First-principles data

crystal  symmetry  case  method  ratio of POP to total scattering rate for holes in the pristine crystal at room temperature [%]  hole POP scattering rate at room temperature (undoped crystal) [per ps]  hole deformation potential Ξh [eV]  high-frequency dielectric constant used as input to AMSET
2H-WSe2  P63/mmc  temperature: 300, carriers: holes, doping: 19  DFT-r2SCAN  36  1.3  3.9  11.7